Calculations on RuIrSe4 (Pmn21) with r2SCAN+rVV10 yield a calculated VBM–CBM gap of 0.0 eV.
With r2SCAN, we obtain for NaCrN<sub>2</sub> (I-42d) (spin polarisation off) a calculated VBM–CBM gap of 0.0 eV.